Calculated properties

Task: estimate the DFT (r2SCAN) result for zirconium manganese silicide (Zr6MnSi2) in No. 189.
Answer: shear modulus 55.1 GPa, tensile modulus 142 GPa, Poisson's ratio ν 0.29, mass density 6.14 g/cm3, incompressibility K 109 GPa and universal anisotropy index A^U 0.62

Task: estimate the DFT (r2SCAN) result for Rh4Si3As in Pm.
Answer: calculated band gap 0.00 eV

Task: estimate the r²SCAN+rVV10 result for lithium yttrium cadmium bromide (LiYCdBr6) in No. 163.
Answer: average electron effective mass 0.72 m0

Q: What does DFT (r2SCAN) give for HfZr7 in Immm?
A: The imaginary part of the dielectric constant due to interband transitions at 3 eV is 17 and the imaginary part of the dielectric constant due to interband transitions at 5 eV is 7.2.

Task: estimate the DFT (r2SCAN) result for InPS4 in I-4.
Answer: 5s orbital population per In atom (occupied states) 1.0, indium 5s band centre (filled states only, valence band top at zero) -6.05 eV, 5p orbital population per In atom (occupied states) 1.5, 3p orbital population per P atom (occupied states) 2.8, 3p orbital population per S atom (occupied states) 4.5 and sulfur 3p band centre (filled states only, valence band top at zero) -2.26 eV

Task: estimate the r²SCAN+rVV10 result for Rb2PaI2Cl4 in No. 139.
Answer: magnetic moment 0.00 μ_B/atom

Q: What does DFT (r2SCAN) give for Y2CuZn3Ga4 intermetallic in No. 115?
A: The 4d orbital population per Y atom (occupied states) is 2.3, the centre of gravity of the occupied Y 4d states with respect to the Fermi energy is -2.31 eV, the 3d orbital population per Cu atom (occupied states) is 9.7, the centre of gravity of the occupied Cu 3d states with respect to the Fermi energy is -3.23 eV, the 3d orbital population per Zn atom (occupied states) is 9.9 and the centre of gravity of the occupied Zn 3d states with respect to the Fermi energy is -7.77 eV.

Q: What does r²SCAN+rVV10 give for Na2CaPuCl8 in P2/m?
A: The average electron effective mass is 12.00 m0.

Q: What does DFT (r2SCAN) give for barium cobalt arsenide (BaCo4As12) in No. 204?
A: The shear modulus is 80.7 GPa, the tensile modulus is 195 GPa, the Poisson's ratio ν is 0.21, the mass density is 7.19 g/cm3, the incompressibility K is 111 GPa and the universal anisotropy index A^U is 0.11.

Q: What does DFT (r2SCAN) give for MgHf2Rh2 intermetallic in No. 127?
A: The mean Mg Bader volume is 7.5 Å^3, the mean Hf Bader volume is 14.9 Å^3 and the mean Rh Bader volume is 27.3 Å^3.

Task: estimate the DFT (r2SCAN) result for niobium chromium boride (NbCrB2) in No. 38.
Answer: CIE 1976 lightness 76, CIE a* 2, yellowness (b*) 2 and CIELAB chroma 3

Q: What does r²SCAN shifted to the HSE06 gap give for CaSn(PO4)2 in C2/m?
A: The long-wavelength refractive index is 1.66, the high-frequency dielectric constant is 2.76, the index of refraction at 589 nm is 1.67, the Δn(λ → ∞) is 0.048, the refractive-index anisotropy at 589 nm is 0.050 and the Abbe's number is 66.

Task: estimate the DFT (r2SCAN) result for manganese carbide (Mn2C) in No. 58.
Answer: CIE 1976 lightness 74, CIE a* 1, yellowness (b*) 1 and CIELAB chroma 1

Task: estimate the DFT (r2SCAN) result for tungsten aluminum germanide (WAlGe) in No. 107.
Answer: ΔH_f -0.01 eV/atom

Q: What does r²SCAN+rVV10 give for NaMn(SCN)3·3H2O in No. 147?
A: The shear modulus is 8.5 GPa, the tensile modulus is 22.3 GPa, the Poisson's ratio ν is 0.31, the mass density is 1.93 g/cm3, the incompressibility K is 19.0 GPa and the universal anisotropy index A^U is 1.1.

Q: What does r²SCAN+rVV10 give for mercury indium bromide (HgIn3Br3) in No. 148?
A: The bromine 4p band centre (filled states only, valence band top at zero) is -3.50 eV.

Task: estimate the r²SCAN+rVV10 result for Rb2SrPb2S4 in C2/m.
Answer: average electron effective mass 0.46 m0

Task: estimate the r²SCAN+U result for sodium barium chromium fluoride (Na2Ba3Cr4F20) in No. 14.
Answer: mean Na Bader volume 8.4 Å^3, mean Ba Bader volume 23.5 Å^3, mean Cr Bader volume 7.4 Å^3 and mean F Bader volume 14.2 Å^3

Q: What does r²SCAN shifted to the HSE06 gap give for SrTiV2O8 in P-3m1?
A: The long-wavelength refractive index is 2.06, the high-frequency dielectric constant is 4.26, the index of refraction at 589 nm is 2.14, the Δn(λ → ∞) is 0.053, the refractive-index anisotropy at 589 nm is 0.046 and the Abbe's number is 18.

Q: What does hybrid DFT (HSE06) give for C6H20CuNiO16 in No. 2?
A: The calculated E_g^dir is 4.74 eV.

Task: estimate the r²SCAN+rVV10 result for Sr3TaP3O in No. 62.
Answer: effective electron mass in the a direction 0.56 m0, effective mass of electrons along the crystallographic b axis 0.93 m0 and electron effective mass along c 1.5 m0

Task: estimate the r²SCAN+rVV10 result for UIBr6 in No. 12.
Answer: m_e* (⊥ ab) 1.1 m0 and effective electron mass in the a direction 4.9 m0

Task: estimate the DFT (r2SCAN) result for hafnium titanium silver nitride (HfTi2AgN) in No. 123.
Answer: reflectance trough wavelength 540 nm and reflectivity at the dip wavelength 49 %

Task: estimate the DFT (r2SCAN) result for YAg2SbS4 in No. 10.
Answer: cell volume per atom 21.4 A^3/atom

Task: estimate the r²SCAN+U result for calcium gallium molybdenum oxide (CaGa2MoO6) in No. 15.
Answer: average partial charge on calcium by Bader partitioning 1.58 e, average partial charge on gallium by Bader partitioning 1.93 e, average partial charge on molybdenum by Bader partitioning 2.39 e and average partial charge on oxygen by Bader partitioning -1.31 e

Q: What does DFT (r2SCAN) give for strontium indium titanium sulfide (Sr2InTiS5) in No. 36?
A: The effective mass of holes in the a direction is 3.2 m0.

Task: estimate the DFT (r2SCAN) result for Sr4Ga3Sn intermetallic in No. 25.
Answer: magnetic moment 0.07 μ_B/atom

Q: What does DFT (r2SCAN) give for niobium selenide (NbSe4) in No. 124?
A: The real relative permittivity (n² − k²) at 633 nm is 12 and the imaginary permittivity ε″ at 633 nm is 9.8.

Q: What does r²SCAN+rVV10 give for cesium strontium tin bromide (Cs3SrSn2Br9) in No. 164?
A: The ΔH_f is -1.64 eV/atom.

Task: estimate the r²SCAN+rVV10 result for Cs2SnAs2Te6 in No. 147.
Answer: 4s orbital population per As atom (occupied states) 1.8, arsenic 4s band centre (filled states only, valence band top at zero) -10.86 eV, 4p orbital population per As atom (occupied states) 3.2, arsenic 4p band centre (filled states only, valence band top at zero) -3.42 eV, 5s orbital population per Te atom (occupied states) 1.8 and tellurium 5s band centre (filled states only, valence band top at zero) -10.46 eV

Q: What does r²SCAN+rVV10 give for ZrTiS4 in C2/m?
A: The ΔH_f is -1.63 eV/atom.

Task: estimate the DFT (r2SCAN) result for the 193Ir Mössbauer spectrum of Fe6Ni5Ir intermetallic in No. 65.
Answer: Ir Mössbauer isomer shift with respect to iridium metal 0.83 mm/s